formula  case  method  remark  lattice thermal conductivity at 300 K (with only the defect's mass change) [W/(m K)]
zinc blende silicon carbide  Y on the Si site, 1×10²⁰ cm⁻³ of defects in the -1 charge state, neglecting phonon-carrier scattering  HSE06 (partly with r2SCAN force constants) + T-matrix and Boltzmann transport  the same calculation in r2SCAN missed its lab check on dopants that give free carriers; may not be converged in the phonon mesh; from a small supercell, whose images affect the defect strongly  246